DFT results

Q: What does optB88-vdW//rev-vdW-DF2 give for the (111) surface of Cu-Al compound CuAl (C2/m) (outer planes as cut: Cu/AlCu/Cu/Al2 at depths of 0.0/0.3/0.7/1.4 Å, axes: 12.1 × 4.1 × 6.9 Å) (remark: not checked against measurements)?
A: The surface energy γ (at mid-range chemical potentials) is 1.50 J/m^2.

Q: What does optB88-vdW//rev-vdW-DF2 give for adsorbed layer of C atoms on Si-terminated tetragonal WSi₂(112) (slab cell with a surface area of 1.24 nm²) (remark: not checked against measurements)?
A: The mean reaction energy per adsorbate for forming the adlayer from CH₄(g) and H₂(g), at 0.8 nm⁻² is 2.09 eV.

Q: What does PBEsol on r²SCAN geometries give for the (111) ISF in GaN (gallium nitride) (F-43m)?
A: The planar fault energy is -44.5 mJ/m².

Task: estimate the LDA result for RP Sr₅Ti₄O₁₃ ((001) film at +1% biaxial strain, space group Cmc21, the ideal Ruddlesden-Popper cell's axes a ≤ b, single domain at 0 K and fixed strain) (remark: the same calculation in r2SCAN+rVV10 missed its lab check; functionals disagree on how polar it is; the cell is polar, so this may be a frozen ferroelectric's response; its symmetry isn't settled).
Answer: lowest principal static k-value 40.2, intermediate principal static relative permittivity 345 and largest eigenvalue of the static dielectric tensor 392

Task: estimate the HSE06 result for the W interstitial (Wᵢ) in ordered Hf₀.₅Zr₀.₅O₂ (P-1) (ordered alloy).
Answer: closest tungsten–oxygen distance, charge state +6 1.86 angstrom, closest tungsten–oxygen distance, charge state +5 1.90 angstrom, closest tungsten–oxygen distance, charge state +4 1.95 angstrom, closest tungsten–oxygen distance, charge state +3 2.04 angstrom, closest tungsten–oxygen distance, charge state +2 2.04 angstrom and closest tungsten–oxygen distance, charge state +1 2.09 angstrom

Q: What does HISS give for a Tc-for-Si substitution (TcSi) in 4H-SiC (at the h site of Si, total magnetic moment 1 μ_B for q = 0 and 0 μ_B for q = -1) (remark: such barriers missed their lab check, and real ones can be far lower)?
A: The classical e⁻ capture barrier (CCD curve crossing, q_initial = 0) is 0.46 eV and the Marcus electron-capture barrier, q = 0 is 0.40 eV.

Q: What does one-shot HSE06 on r²SCAN+rVV10 orbitals and geometries give for a self-supporting (100)-cut sheet of tetragonal anatase (I41/amd) TiO₂ made up of 8 layers of cations (biaxial strain ε = +2%, bare surfaces) (remark: not checked against measurements; these methods wrongly put other TiO2 phases below rutile)?
A: The energy relative to the bulk rutile (P42/mnm) phase without strain is 146.9 meV per cation and the energy of the equally strained crystal that it was cut from relative to the bulk rutile (P42/mnm) phase without strain is -65.3 meV per cation.

Q: What does ωB97M-V//ωB97X-D3(BJ) give for the gas-phase dissociation Ir(MeCp)(C2H4)⁻ → Ir(C2H4)⁻ + MeCp (remark: not checked against measurements; a ground state's spin is unsure; spin-contaminated)?
A: The 0 K dissociation energy is 4.23 eV.

Task: estimate the r²SCAN+rVV10 result for a surface Ru atom (bonded to 9 Ru, and to C of the adsorbate; 1.2 Å below the adsorbate-free surface's top heavy atom) beside intact adsorbed (2,4-dimethylpentadienyl)(ethylcyclopentadienyl)ruthenium on (2×2)-O/Ru(0001) (0.25 ML, hcp hollow) (surface concentration Γ = 0.99 nm⁻²).
Answer: min. Ru-Ru bond distance 2.60 angstrom, upper end of the Ru–Ru bond-length range 2.72 angstrom and bond length between surface Ru and adsorbate C 2.31 angstrom

Q: What does r²SCAN-D4//ωB97X-D3(BJ) give for gaseous AlCl2(NH2) (name: amidodichloroaluminium) (remark: not checked against measurements)?
A: The IE_ad is 9.73 eV, the adiabatic electron affinity Eea is 0.74 eV and the anion VDE is 2.07 eV.

Q: What does ωB97M-V//ωB97X-D3(BJ) give for formation of the O⁺ fragment ion from gaseous AsO(OH)₂⁺ by neutral loss of As(OH)₂ (remark: not checked against measurements)?
A: The 0 K dissociation energy is 8.23 eV.

Task: estimate the rev-vdW-DF2//r²SCAN+rVV10 result for the reaction [C4H9S]* + MoCl5 → Cl* + [C4H9S]MoCl4* at a full inhibitor layer of butanethiol (bound by BuSH → C4H9S* + ½ H2; 5.6 per nm²) on TiN(100) (clean surface) (in-plane cell area 1.78 nm²) (remark: not checked against measurements; in the adsorbed product the ligand only bridges to the surface; other bonds change too; the reference layer relaxed to a lower form).
Answer: ΔEr for forming the adsorbed products from the non-interacting reactants 0.86 eV

Q: What does LAK on r²SCAN geometries give for a Ga atom (neighbours O at 1.80, 1.86 and 1.92 Å; nearest metal Ga at 2.78 Å; 2.54 Å from the defect) with the most spin in its sphere at an O vacancy holding one H (charge 0; as H on metal; the missing O was bonded to 1 In, 1 Ga and 1 Zn; nearest metals In at 2.0 Å, Zn at 2.1 Å, Ga at 2.5 Å, Ga at 3.2 Å and Zn at 3.5 Å) in a-In–Ga–Zn–O with cation ratio In:Ga:Zn = 1:2:1 (remark: not checked against measurements; a learned potential made the glass; the isotropic part lacks core polarization; this form is never the stable one in HSE06)?
A: The isotropic ⁶⁹Ga hyperfine interaction A_iso is 1381 MHz, the smallest-magnitude principal component of the ⁶⁹Ga HFC tensor is 1305 MHz, the principal value of A(⁶⁹Ga) with the second-largest magnitude is 1311 MHz and the ⁶⁹Ga hyperfine coupling Azz (largest-magnitude principal value) is 1527 MHz.

Task: estimate the r²SCAN+rVV10 result for Pca2₁ Hf₀.₅Zr₀.₅O₂ with 6.25% Ti on the cation sites ((001) film with εxx = εyy = -2% in the film plane, one Hf₁₅Zr₁₅Ti₂O₆₄ SQS supercell, all polar units switched together via the tetragonal phase) (remark: not checked against measurements).
Answer: ferroelectric switching barrier 66.6 meV per formula unit, energy of the switched state relative to the initial state, with the dopant sites unchanged 2.7 meV per formula unit and spontaneous polarization Ps (half the switched charge along c) 61.5 μC cm⁻²

Task: estimate the harmonic transition-state theory on r²SCAN+rVV10//rev-vdW-DF2 result for scission of SiClI₂* into SiClI* and I* on Si-terminated MnP-type RhSi(011) (cell axes ordered b < a < c) (remark: the same calculation in rev-vdW-DF2 missed its lab check on barriers; no saddle, as the path falls straight to the products; a reactant or product has no intact minimum).
Answer: log₁₀(k_−1/s⁻¹), reverse step, per site with θ = 1 for each reacting adsorbate, T = 300 °C 7.2

Task: estimate the PBEsol on HSE06 geometries result for F on O's site in hexagonal La2O3 (P-3m1) (charge 0, spin 1/2, on the O site with 6 La at a mean 2.73 Å, about C3v symmetry, nucleus: La with 7 O at 2.35 to 2.73 Å, 3.88 Å from the atom with the most spin, mean of 3 alike) (remark: this charge is never the stable one; the defect's images may have set the spin's place).
Answer: Voronoi atomic spin population ρ 0.002 electrons